First-principles data

[DFT-r2SCAN] (11-1)-oriented TaCuO3 surface (space group C2/m), top layer Cu, then O: displacement of surface copper atoms away from the middle of the slab = -0.70 Å
[DFT-r2SCAN] (112)-oriented Al4Ca surface (space group I4/mmm), top layer Al, then CaAl2: displacement of surface aluminum atoms away from the middle of the slab = -0.06 Å
[DFT-r2SCAN] Ni3Tl2S2 (space group R-3m), (10-11) surface, ending in half a plane of NiTl over S: displacement of surface nickel atoms away from the middle of the slab = -0.55 Å, displacement of surface thallium atoms away from the middle of the slab = -0.11 Å
[DFT-r2SCAN] (001)-oriented Co2NbZr surface (space group P2_1/m), top layer Zr, then Co: displacement of surface zirconium atoms away from the middle of the slab = -0.20 Å
[DFT-r2SCAN] (100)-oriented Mo2Ce2C3 surface (space group C2/m), top layer a half-occupied layer of C, then Ce: displacement of surface carbon atoms away from the middle of the slab = -0.34 Å
[DFT-r2SCAN] (100)-oriented ZnPt2Nb surface (space group P4/mmm), top layer a half-occupied layer of Pt, then NbZn: displacement of surface platinum atoms away from the middle of the slab = 0.04 Å
[DFT-r2SCAN] (100)-oriented Co8Ge surface (space group I4/mmm), top layer a half-occupied layer of Co2Ge, then Co: displacement of surface cobalt atoms away from the middle of the slab = -0.22 Å, displacement of surface germanium atoms away from the middle of the slab = 0.00 Å
[r2SCAN+rVV10] PdSeO3 (space group P21/m), (100) surface, ending in Se over 3 O: displacement of surface selenium atoms away from the middle of the slab = 0.32 Å
[r2SCAN+rVV10] (010)-oriented ordered Mg0.5Zn0.5Se surface (space group Cm), top layer MgZnSe2, then MgZnSe2: displacement of surface zinc atoms away from the middle of the slab = -0.53 Å, displacement of surface magnesium atoms away from the middle of the slab = -0.36 Å
[DFT-r2SCAN] (110)-oriented Nb3GaO9 surface (space group Pmc2_1), top layer 2 O, then Ga and O: displacement of surface oxygen atoms away from the middle of the slab = 0.08 Å
[DFT-r2SCAN] (10-10)-oriented NiAs-type titanium arsenide surface (space group P6_3/mmc), top layer As, then 2 Ti: displacement of surface arsenic atoms away from the middle of the slab = 0.00 Å
[r2SCAN+rVV10] (101)-oriented Bi2Sc2Ba2S surface (space group I4/mmm), top layer a half-occupied layer of ScS, then Ba: displacement of surface scandium atoms away from the middle of the slab = -0.41 Å, displacement of surface sulfur atoms away from the middle of the slab = 0.17 Å
[r2SCAN+rVV10] (10-1)-oriented AlSr2GeP surface (space group P2_1/m), top layer Ge, then Sr: displacement of surface germanium atoms away from the middle of the slab = -0.47 Å
[r2SCAN+rVV10] (100)-oriented Fe4Ba5S11 surface (space group Pmn2_1), top layer S, then Ba and BaS: displacement of surface sulfur atoms away from the middle of the slab = 0.38 Å
[r2SCAN+rVV10] (001)-oriented PdH2S4O14 surface (space group P2_1/c), top layer O, then O and O: displacement of surface oxygen atoms away from the middle of the slab = 0.01 Å
[r2SCAN+rVV10] (001)-oriented AgYBaSe2S surface (space group Cmcm), top layer a half-occupied layer of BaAgS, then Se: displacement of surface barium atoms away from the middle of the slab = -0.43 Å, displacement of surface sulfur atoms away from the middle of the slab = 0.05 Å, displacement of surface silver atoms away from the middle of the slab = -0.13 Å
[DFT-r2SCAN] YBO2Te (space group Cmc21), (110) surface, ending in Te over Y: displacement of surface tellurium atoms away from the middle of the slab = 0.00 Å
[DFT-r2SCAN] ErIrGe2 (space group Immm), (001) surface, ending in half a plane of Er over 2 Ge: displacement of surface erbium atoms away from the middle of the slab = -0.46 Å
[DFT-r2SCAN] (10-11)-oriented CuLaO2 surface (space group P6_3/mmc), top layer a half-occupied layer of La, then O: displacement of surface lanthanum atoms away from the middle of the slab = -0.23 Å
[DFT-r2SCAN] (101)-oriented AgZrMg4 surface (space group P4/mmm), top layer Mg, then Mg and ZrAg: displacement of surface magnesium atoms away from the middle of the slab = -0.09 Å
[DFT-r2SCAN] (0001)-oriented Ga2Mo2C surface (space group P6_3/mmc), top layer Ga, then Mo: displacement of surface gallium atoms away from the middle of the slab = 0.03 Å
[DFT-r2SCAN] ytterbium fluoride (YbF3) (space group Pnma), (001) facet, top layer 2 F, then F: displacement of surface fluorine atoms away from the middle of the slab = 0.32 Å
[DFT-r2SCAN] (010)-oriented CuTbS2 surface (space group P2_1/c), top layer Tb, then S: displacement of surface terbium atoms away from the middle of the slab = -0.52 Å
[DFT-r2SCAN] (010)-oriented η-Sn4Au surface (space group Ccce), top layer 2 Sn, then Au: displacement of surface tin atoms away from the middle of the slab = -0.11 Å
[DFT-r2SCAN] CaMn2P2 (space group I4/mmm), (101) surface, ending in P over Mn: displacement of surface phosphorus atoms away from the middle of the slab = 0.05 Å
[DFT-r2SCAN] (10-1)-oriented double perovskite NbScSr2O6 surface (space group P2_1/c), top layer O, then O and O: displacement of surface oxygen atoms away from the middle of the slab = -0.34 Å
[DFT-r2SCAN] NdPd2Si2 (space group I4/mmm), (101) surface, ending in half a plane of Nd over Pd: displacement of surface neodymium atoms away from the middle of the slab = -0.27 Å
[DFT-r2SCAN] (100)-oriented body-centered cubic sodium surface, top layer Na, then Na: displacement of surface sodium atoms away from the middle of the slab = 0.00 Å
[DFT-r2SCAN] (110)-oriented cubic SnNbCo2 surface, top layer SnNbCo2, then SnNbCo2: displacement of surface cobalt atoms away from the middle of the slab = -0.17 Å, displacement of surface niobium atoms away from the middle of the slab = -0.11 Å, displacement of surface tin atoms away from the middle of the slab = 0.30 Å
[DFT-r2SCAN] (011)-oriented Ni2BaSi surface (space group Pmmn), top layer Ba, then Ni: displacement of surface barium atoms away from the middle of the slab = -0.02 Å
[DFT-r2SCAN] (10-10)-oriented Mg4Bi2O9 surface (space group P-3c1), top layer O, then Mg2O, O, O and Bi2O: displacement of surface oxygen atoms away from the middle of the slab = -0.01 Å
[r2SCAN+rVV10] La4PTe2S (space group P2/m), (001) surface, ending in half a plane of Te over 2 La: displacement of surface tellurium atoms away from the middle of the slab = -0.08 Å